First-principles data

Compound; Theory; Remark; Result
amorphous As50P9Sb9S32; r²SCAN+rVV10; a learned potential made the glass; "density 3.935 g/cm³; Young's modulus 22.1 GPa; mean coordination 2.73; mean bond length 2.415 Å; formation energy 0.0133 eV/atom"
a-As21Ge21S9Se49; r²SCAN+rVV10; a learned potential made the glass; "density 4.165 g/cm³; Young's modulus 18.6 GPa; mean coordination 2.63; mean bond length 2.388 Å; formation energy -0.139 eV/atom"
amorphous Ni64Si23W13; DFT (r2SCAN); a learned potential made the glass; "density 9.793 g/cm³; mean coordination 12.1; mean bond length 2.525 Å; formation energy -0.220 eV/atom"
amorphous B24Fe56Y20 alloy; DFT (r2SCAN); a learned potential made the glass; "density 6.069 g/cm³; mean coordination 11.3; mean bond length 2.646 Å; formation energy 0.000930 eV/atom"
amorphous Al50Mg25Zr16Si9 oxide; r²SCAN+rVV10; a learned potential made the glass; "density 3.496 g/cm³; Young's modulus 127 GPa; mean coordination of the cations 4.76; mean bond length 1.912 Å; formation energy -3.22 eV/atom"
amorphous Zr86Al14 oxide; r²SCAN+rVV10; a learned potential made the glass; "density 5.266 g/cm³; Young's modulus 143 GPa; mean coordination of the cations 6.29; mean bond length 2.107 Å; formation energy -3.60 eV/atom"
a-Si0.71Al0.29OxNy (N/(N+O) = 0.28); r²SCAN+rVV10; a learned potential made the glass; "density 2.712 g/cm³; Young's modulus 128 GPa; mean coordination of the cations 4.04; mean bond length 1.707 Å; formation energy -2.41 eV/atom"
a-Si0.63Zn0.19Ti0.18O1.81; r²SCAN+rVV10; a learned potential made the glass; "density 2.886 g/cm³; Young's modulus 64.5 GPa; mean coordination of the cations 4.09; mean bond length 1.734 Å; formation energy -2.81 eV/atom"
a-Hf0.58Ti0.25Si0.1Ta0.07O2.035; r²SCAN+rVV10; a learned potential made the glass; "density 7.412 g/cm³; Young's modulus 132 GPa; mean coordination of the cations 5.95; mean bond length 2.028 Å; formation energy -3.48 eV/atom"
amorphous Fe61P20Si19 alloy; DFT (r2SCAN); a learned potential made the glass; "density 6.434 g/cm³; mean coordination 11.2; mean bond length 2.526 Å; formation energy -0.133 eV/atom"
amorphous Al38Hf35Ta27 oxide; r²SCAN+rVV10; a learned potential made the glass; "density 7.028 g/cm³; Young's modulus 130 GPa; mean coordination of the cations 5.57; mean bond length 1.977 Å; formation energy -3.33 eV/atom"
a-Ta0.65Zr0.27La0.08O2.285; r²SCAN+rVV10; a learned potential made the glass; "density 7.194 g/cm³; Young's modulus 102 GPa; mean coordination of the cations 6.08; mean bond length 2.072 Å; formation energy -3.25 eV/atom"
amorphous In68Ga21Zn11 oxide; r²SCAN+rVV10; a learned potential made the glass; "density 6.517 g/cm³; Young's modulus 108 GPa; mean coordination of the cations 5.31; mean bond length 2.100 Å; formation energy -1.81 eV/atom"
a-Hf0.77Al0.15Zr0.08O1.925; r²SCAN+rVV10; a learned potential made the glass; "density 8.510 g/cm³; Young's modulus 143 GPa; mean coordination of the cations 6.19; mean bond length 2.070 Å; formation energy -3.65 eV/atom"
a-Hf0.76Y0.19La0.05O1.88; r²SCAN+rVV10; a learned potential made the glass; "density 8.489 g/cm³; Young's modulus 140 GPa; mean coordination of the cations 6.38; mean bond length 2.163 Å; formation energy -3.77 eV/atom"
a-Hf0.72Sr0.13Ti0.08Al0.07O1.835; r²SCAN+rVV10; a learned potential made the glass; "density 8.017 g/cm³; Young's modulus 131 GPa; mean coordination of the cations 6.24; mean bond length 2.152 Å; formation energy -3.64 eV/atom"